DFT results

Calculations on Sb₂STe₂ in P2/m with LDA yield a formation energy of -0.20 eV atom⁻¹.
Calculations on HfNiSi₂ in Cmcm with r2SCAN yield a formation energy of -0.67 eV atom⁻¹.
With PBEsol, we obtain for Cu₆ZnGa in P-6m2 a formation energy of -0.10 eV atom⁻¹.
Calculations on ZnSe in P6₃mc (initial symmetry P63mc, configuration 1) with PBEsol yield a formation energy of -0.67 eV atom⁻¹. Experiment gives ZnSe (F-43m) a formation enthalpy of -163 kJ/mol (298 K).
With LDA, we obtain for CdZn₇S₆Se₂ in P3m1 (remark: doubtful: it includes the strain energy of another functional's geometry) a formation energy of -0.72 eV atom⁻¹.
With rev-vdW-DF2, we obtain for ordered In₀.₇₅Ga₀.₂₅Te in P3m1 a formation energy of -0.28 eV atom⁻¹.
Calculations on YAg₄In in Cmmm with PBEsol yield a formation energy of -0.20 eV atom⁻¹.
With SCAN, we obtain for HfRu₄Ge₃ in Pmmm (remark: doubtful: it includes the strain energy of another functional's geometry) a formation energy of -0.49 eV atom⁻¹.
Calculations on Cs₂Sn₂STe₂ in C2/m with WC (remark: doubtful: it includes the strain energy of another functional's geometry) yield a formation energy of -0.75 eV atom⁻¹.
Calculations on Ba2CaRuO6 in I4/m with MACE-MPA-0 (machine-learned potential) (remark: not the ground state) yield a formation energy of -2.32 eV atom⁻¹.
Calculations on HgSnBi₂ in I-42d with HSE06 (remark: doubtful: it includes the strain energy of another functional's geometry) yield a formation energy of 0.09 eV atom⁻¹.
Calculations on ZnIn2PbAs4 in I-42m with PBEsol yield a formation energy of -0.09 eV atom⁻¹.
With r²SCAN+rVV10, we obtain for PbCdTe₂ in Amm2 a formation energy of -0.32 eV atom⁻¹.
Calculations on LaMo₂Si₂C in P4/mmm with RPA@r²SCAN yield a formation energy of -0.46 eV atom⁻¹.
With HSE06, we obtain for InGa4N2As3 in R3m (remark: doubtful: it includes the strain energy of another functional's geometry) a formation energy of -0.05 eV atom⁻¹.
Calculations on CrCu₅ in Cm with PBEsol yield a formation energy of 0.15 eV atom⁻¹.
Calculations on AgBiS₂ in R3m with HSE06 yield a formation energy of -0.17 eV atom⁻¹. In the lab, AgBiS2 (phase not stated) shows a formation enthalpy of -118.6 kJ/mol (298 K, EMF).
With BLYP, we obtain for Fe5Pt2PdNi2 in P4/mmm (remark: doubtful: it includes the strain energy of another functional's geometry) a formation energy of -0.05 eV atom⁻¹.
Calculations on TiNbW2C3 in Cm with r2SCAN yield a formation energy of -0.51 eV atom⁻¹.
With RPA@r²SCAN, we obtain for RuSi in Pmmn a formation energy of -0.42 eV atom⁻¹. In the lab, RuSi (phase not stated) shows a formation enthalpy of -67 kJ/mol (298 K).
Calculations on O1-NiO2 in P-3m1 (started as C2/m) with LDA yield a formation energy of -0.98 eV atom⁻¹.
With HSE06, we obtain for Nb₄AlSn in I422 a formation energy of -0.10 eV atom⁻¹.
Calculations on RbKZnSe in F-43m with SevenNet-0 (machine-learned potential) yield a formation energy of -0.53 eV atom⁻¹.
Calculations on Au3POSe3 in Cm with PBEsol yield a formation energy of -0.16 eV atom⁻¹.